DFT results

## SrGdCrO$_{4}$ (C2/m, #12)
r²SCAN+U results
volume: 12.8 Å³ per atom